Compound & Symmetry & Case & Functional & Remark & Result \\
\hline
beta-brass (CuZn) & - & biaxially strained by +1% in the (111) plane & PBE & - & near-Fermi-level density of states (DOS, window half-width ≈ 0.2 eV) 0.245 states/eV per atom; average Fermi velocity 12.92 10⁵ m/s \\
Ta2Co & I4/mcm & at the lattice parameters of Ta2Si & LAK & - & near-Fermi-level density of states (DOS, window half-width ≈ 0.2 eV) 0.919 states/eV per atom \\
Mo2SiP & P-6m2 & - & r²SCAN & - & near-Fermi-level density of states (DOS, window half-width ≈ 0.2 eV) 0.444 states/eV per atom; average Fermi velocity 4.499 10⁵ m/s; arithmetic mean of the Voigt and Reuss shear moduli 129.1 GPa; VRH-averaged elastic modulus E 323.4 GPa; elastic tensor component C11 320.0 GPa; elastic tensor component C12 117.4 GPa \\
TiWMoNi & F-43m & - & PBEsol & - & near-Fermi-level density of states (DOS, window half-width ≈ 0.2 eV) 1.253 states/eV per atom; average Fermi velocity 2.753 10⁵ m/s; arithmetic mean of the Voigt and Reuss shear moduli 77.12 GPa; VRH-averaged elastic modulus E 208.3 GPa; elastic tensor component C11 301.3 GPa; elastic tensor component C12 197.9 GPa \\
AuTa & P4/mmm & on the lattice of AuCu & PBE+SOC & - & near-Fermi-level density of states (DOS, window half-width ≈ 0.2 eV) 0.586 states/eV per atom; average Fermi velocity 6.617 10⁵ m/s \\
B2 YRh & Pm-3m & - & PBEsol & doubtful & near-Fermi-level density of states (DOS, window half-width ≈ 0.2 eV) 0.357 states/eV per atom; average Fermi velocity 3.721 10⁵ m/s \\
Cu3Au-type PdCu3 & - & +1.6% biaxial strain parallel to (001), zero out-of-plane strain & PBEsol & - & near-Fermi-level density of states (DOS, window half-width ≈ 0.2 eV) 0.390 states/eV per atom; Drude plasma energy ħω_p averaged over directions 6.847 eV; unscreened plasma energy in the basal plane 6.795 eV; ω_p ∥ c 6.949 eV; direction-averaged resistivity scaling figure of merit (ρ_0λ) 8.155 10⁻¹⁶ Ω m²; resistivity–mean free path product in the basal plane 8.171 10⁻¹⁶ Ω m² \\
RuCoSi2 & P4/mmm & - & PBE & - & near-Fermi-level density of states (DOS, window half-width ≈ 0.2 eV) 0.490 states/eV per atom; average Fermi velocity 3.757 10⁵ m/s; arithmetic mean of the Voigt and Reuss shear moduli 77.08 GPa; VRH-averaged elastic modulus E 208.2 GPa; elastic tensor component C11 351.6 GPa; elastic tensor component C12 188.1 GPa \\
TaNbB2 & P-6m2 & at the lattice parameters of TaNbC2 & PBEsol & - & near-Fermi-level density of states (DOS, window half-width ≈ 0.2 eV) 0.204 states/eV per atom; average Fermi velocity 4.100 10⁵ m/s; Drude plasma energy ħω_p averaged over directions 2.777 eV; unscreened plasma energy in the basal plane 2.272 eV; ω_p ∥ c 3.579 eV; direction-averaged resistivity scaling figure of merit (ρ_0λ) 37.30 10⁻¹⁶ Ω m² \\
Cu3Au-type PtCu3 & - & - & PBEsol & - & near-Fermi-level density of states (DOS, window half-width ≈ 0.2 eV) 0.449 states/eV per atom; arithmetic mean of the Voigt and Reuss shear moduli 64.74 GPa; VRH-averaged elastic modulus E 175.1 GPa; elastic tensor component C11 243.9 GPa; elastic tensor component C12 174.1 GPa; elastic tensor component C44 97.80 GPa \\
TaZrC2 & P-6m2 & - & r²SCAN & - & near-Fermi-level density of states (DOS, window half-width ≈ 0.2 eV) 0.583 states/eV per atom; average Fermi velocity 3.438 10⁵ m/s; Drude plasma energy ħω_p averaged over directions 4.120 eV; unscreened plasma energy in the basal plane 4.131 eV; ω_p ∥ c 4.098 eV; direction-averaged resistivity scaling figure of merit (ρ_0λ) 11.25 10⁻¹⁶ Ω m² \\
NiAs-type ScTe & P63/mmc & +2.4% uniaxial strain along [0001], other dimensions held & r²SCAN & - & near-Fermi-level density of states (DOS, window half-width ≈ 0.2 eV) 0.736 states/eV per atom; average Fermi velocity 3.536 10⁵ m/s; Drude plasma energy ħω_p averaged over directions 3.083 eV; unscreened plasma energy in the basal plane 2.672 eV; ω_p ∥ c 3.774 eV; direction-averaged resistivity scaling figure of merit (ρ_0λ) 19.71 10⁻¹⁶ Ω m² \\
VPd2 & Immm & - & LDA & - & near-Fermi-level density of states (DOS, window half-width ≈ 0.2 eV) 0.792 states/eV per atom; average Fermi velocity 4.174 10⁵ m/s \\
LiGa2Ge & Fm-3m & - & PBE & - & near-Fermi-level density of states (DOS, window half-width ≈ 0.2 eV) 0.590 states/eV per atom \\
BaAu2 & P6/mmm & +1% biaxial strain in the (10-10) plane & r²SCAN & - & near-Fermi-level density of states (DOS, window half-width ≈ 0.2 eV) 0.320 states/eV per atom; average Fermi velocity 6.230 10⁵ m/s; Drude plasma energy ħω_p averaged over directions 4.171 eV; direction-averaged resistivity scaling figure of merit (ρ_0λ) 24.28 10⁻¹⁶ Ω m²; total energy per atom referenced to zero strain 0.962 meV per atom; mean in-plane stress σ_∥ (positive = tensile) 0.557 GPa \\
CoAl5 & P2/m & - & PBEsol & - & near-Fermi-level density of states (DOS, window half-width ≈ 0.2 eV) 0.358 states/eV per atom; arithmetic mean of the Voigt and Reuss shear moduli 61.70 GPa; VRH-averaged elastic modulus E 156.3 GPa; Drude plasma energy ħω_p averaged over directions 5.186 eV; direction-averaged resistivity scaling figure of merit (ρ_0λ) 13.43 10⁻¹⁶ Ω m²; Poisson's ratio (Hill) 0.267 \\